According to LDA, Hf2CoNi3Si4 (C222) (remark: doubtful: it includes the strain energy of another functional's geometry) has a heat of formation of -0.82 eV per atom.